MgInF5 [Immm] was studied in PBEsol, where its θD from elastic constants equals 377.3 K.